Computed values

crystal; space group; system; theory; remark; electron affinity [eV]
(110)-oriented ZnCu2SiTe2Se2 surface; C2; terminated by a half layer of Zn, with Te beneath, from the bulk band edges; DFT-HSE06; -; 3.53
(012)-oriented ordered GeSe0.5S0.5 surface; Pmc2_1; Se-terminated, with S and Ge beneath, from the bulk band edges; r2SCAN+rVV10; -; 4.05
(100)-oriented Ti2CuO5 surface; C2/c; O-terminated, with Ti beneath, from the bulk band edges; DFT-HSE06; -; 3.93
BaAl4O7; C2/c; (31-1) surface, ending in O (out of AlO) over half a plane of O, Al (out of AlO) and O, from the bulk band edges; DFT-r2SCAN; -; 2.74
(10-11)-oriented VCu3SeS3 surface; R3m; terminated by a half layer of Cu, with 2 S beneath, from the bulk band edges; DFT-HSE06; -; 3.00
(100)-oriented SnPtS surface; Pca2_1; SnS-terminated, with Pt beneath, from the bulk band edges; DFT-HSE06; -; 4.39
(001)-oriented MnZn3Se4 surface; I-42m; terminated by a half layer of Zn, with 2 Se beneath, from the bulk band edges; DFT-r2SCAN; -; 3.71
(10-1)-oriented CoCa5O6 surface; C2/m; CoCa5O6-terminated, with CoCa5O6 beneath, from the bulk band edges; DFT-HSE06; -; 0.34
(0001)-oriented 12R-AlLiK2F6 surface; -; terminated by a half layer of Li, with K beneath, from the bulk band edges; DFT-r2SCAN; -; -1.30
Cu2GaAlSe4; I-4; (101) surface, ending in Cu over Se, Cu, Se and Ga, from the bulk band edges; DFT-HSE06; -; 3.86
(110)-oriented Mg2B24C surface; P-4n2; terminated by 2 B, with 2 B and 2 B beneath, from the bulk band edges; DFT-r2SCAN; -; 3.95
Ba2TeF2; I4/mmm; (103) surface, ending in F over Ba, from the bulk band edges; DFT-HSE06; -; 0.91
CsFeCl4 (cesium tetrachloroferrate(III)); Pnma; (100) slab, Cl-terminated, with Cs beneath, from the bulk band edges; DFT-HSE06; -; 3.95
(001)-oriented GeV4S8 surface; I-4m2; terminated by 4 S, with 2 V beneath, from the bulk band edges; DFT-r2SCAN; -; 5.29
Pr(HF)(BF4)2F; P21/m; (10-1) surface, ending in F (out of 4 F) over F (out of F2B), H, FB (out of F2B), 3 F (out of 4 F) and FB, from the bulk band edges; DFT-r2SCAN; 4f levels left out; 2.53
Sr2Al6O11; Pnnm; (010) surface, ending in SrO2 over Sr, from the bulk band edges; DFT-r2SCAN; -; -0.18
(110)-oriented VNa3OS3 surface; Cmc2_1; NaS-terminated, with Na beneath, from the bulk band edges; DFT-r2SCAN; -; 3.47
(130)-oriented MnK2S2 surface; Ibam; K-terminated, with a half layer of S and KS beneath, from the bulk band edges; DFT-HSE06; -; -0.13
(112)-oriented ordered Ge0.5Si0.5O2 surface; I-4; O-terminated, with GeSi beneath, from the bulk band edges; DFT-HSE06; -; 3.00
(001)-oriented monoclinic praseodymium aluminum borate surface; -; O-terminated, with O and B beneath, from the bulk band edges; DFT-HSE06; 4f levels left out; 1.41
(11-1)-oriented Zn2Cd2Te3Se surface; C2; ZnTe-terminated, with CdTe beneath, from the bulk band edges; r2SCAN+rVV10; -; 4.22
(0001)-oriented 1:2 ordered perovskite barium calcium niobate surface; -; terminated by a half layer of Ca, with Ba beneath, from the bulk band edges; DFT-HSE06; -; -0.52
(110)-oriented In2Cu2SeS3 surface; C2; Se-terminated, with In beneath, from the bulk band edges; DFT-r2SCAN; -; 4.79
(011)-oriented C14H12CdN8S2 surface; P-1; terminated by H (out of HN), with H (out of CH), H, C (out of CS) and H beneath, from the bulk band edges; DFT-HSE06; -; 3.30